First-principles data

When a freestanding (101)-oriented ZrO2 thin film 8 cation layers thick, cut from the ferroelectric orthorhombic Pca2_1 phase (polar c axis, -1.5% in-plane biaxial strain, 1 OH⁻ on the P+ face and 1 H⁺ on the P− face per 36 Å²) is calculated with r2SCAN+rVV10 (remark: not checked against measurements; rough, as the bare film leaves this phase), the H2O adsorption energy per pair of charges placed on the faces, relative to the clean slab (negative if exothermic) is -3.126 eV. When a freestanding (001)-oriented Hf0.5Zr0.5O2 thin film 6 cation layers thick, cut from the ferroelectric orthorhombic Pca2_1 phase (polarization along the c axis, alternating Hf/Zr layers, per 26 Å² surface cell: 1 adsorbed H2O per side, 1 H⁺ moved from the positive to the negative side) is calculated with one-shot HSE06 on r2SCAN+rVV10 orbitals and geometries (remark: not checked against measurements; rough, as the bare film leaves this phase), the E_ads(H2O) per cell vs. the bare slab (negative = favourable) is -2.371 eV. When a freestanding (011)-oriented HfO2 thin film 8 cation layers thick, cut from the ferroelectric orthorhombic Pca2_1 phase (polar direction [001], N substituting for lattice O (positive face) and adsorbed H⁺ (negative face), each at 1 per 37 Å² cell) is calculated with r2SCAN on r2SCAN+rVV10 geometries (remark: not checked against measurements; rough, as the bare film leaves this phase), the total-energy change from the pristine slab per charge pair introduced at the surfaces, with NH3 as reactant and H2O as product (negative = exothermic) is 2.171 eV.